Task: estimate the HSE06 result for tetragonal TiTa$_2$ (I4/mmm) (remark: doubtful: it relaxed to a cell whose proportions differ from the given one's by over 8%).
Answer: formation energy per atom 0.11 eV per atom

Q: What does PET-OMAD-S (machine-learned potential) give for tetragonal Cd$_3$Pt$_4$Al (I4/mmm)?
A: The formation energy per atom is -0.48 eV per atom.